Simulation summary

elemental silicon, substitutional gold, charge +1, spin 1, about Cs symmetry, nucleus: Si with 4 Si at 2.34 to 2.37 Å, 3.92 Å from the atom with the most spin
functional: DD-PBE0 on HSE06 geometries
remark: the ground state is unsure; the isotropic part lacks core polarization
²⁹Si isotropic hyperfine coupling constant: -5.21 MHz
anisotropic ²⁹Si hyperfine constant b (A∥ = a + 2b): -1.97 MHz

beta-trisilicon tetranitride, nitrogen–silicon divacancy, charge +1, spin 1, on the N site with 3 Si at a mean 1.73 Å, about C1 symmetry, nucleus: Si with 4 N at 1.71 to 1.74 Å, 3.25 Å from the atom with the most spin, mean of 2 alike
functional: hybrid DFT (HSE06)
remark: the isotropic part lacks core polarization
²⁹Si isotropic hyperfine coupling constant: 15.1 MHz
anisotropic ²⁹Si hyperfine constant b (A∥ = a + 2b): -0.66 MHz